Simulation summary

a one-monolayer-thick SnS nanosheet adopting the SnS structure type (at +2% strain along the armchair axis with the other axis held, uniform polarization reversal at fixed lattice) was studied in PBEsol (remark: not checked against measurements), where its polarization switching barrier equals 11.45 meV per 4-atom cell.
Within r2SCAN, a single GeSe sheet adopting the SnS crystal structure (at -2% strain along the armchair axis with the other axis held, uniform polarization reversal at fixed lattice) (remark: not checked against measurements; the gap closes away from the polar form, so it's sensitive to the k-mesh) is found to have a polarization switching barrier of 431.01 meV per 4-atom cell.
a single GeS sheet adopting the SnS crystal structure (at +4% strain along the zigzag axis with the other axis held, uniform polarization reversal at fixed lattice) was studied in r2SCAN+rVV10 (remark: not checked against measurements), where its polarization switching barrier equals 537.93 meV per 4-atom cell.
a single SnSe sheet adopting the SnS crystal structure (biaxial strain ε = +1%, uniform polarization switching, fixed cell) was studied in HSE06 on r2SCAN+rVV10 geometries (remark: not checked against measurements; not at this method's own saddle), where its polarization switching barrier equals 72.22 meV per 4-atom cell.